crystal	space group	method	remark	ΔE$_{f}$ [eV per atom]
Mg$_{2}$PbSnSe$_{4}$	Pmm2, #25	PBEsol	-	-0.83
SiCP$_{2}$	Pmn2$_{1}$, #31	HSE06+D3(BJ)	doubtful: it includes the strain energy of another functional's geometry	0.38